{"formula": "Y2AlSi2", "sg": "Immm, no. 71", "xc": "vdW-DF3-opt1", "density of states within about 0.2 eV of the Fermi level [states/eV per atom]": 0.493}
{"formula": "KHCl2", "sg": "I4/mcm", "xc": "GGA-PBEsol", "volume [Å³/atom]": 23.1}
{"formula": "CaAu2F8", "sg": "C2/m, no. 12", "xc": "HSE06", "theoretical band gap [eV]": 4.13}
{"formula": "ScZn5", "sg": "F-43m, no. 216", "case": "in the ScCu5 lattice", "xc": "r²SCAN", "lowest optical phonon at the zone centre (negative if imaginary) [cm⁻¹]": 94.18}